According to r²SCAN+rVV10//rev-vdW-DF2, CCCHCHCC_ads on iridium (100) (remark: the same calculation in rev-vdW-DF2 missed its lab check) has a formation energy ΔEf with respect to gaseous CH4 and H2 of 6.35 eV.